Compound  Symmetry  Functional  Density of states within about 0.4 eV of the Fermi energy [states/eV per atom]
MgAuGa  P31m, no. 157  RPBE  0.297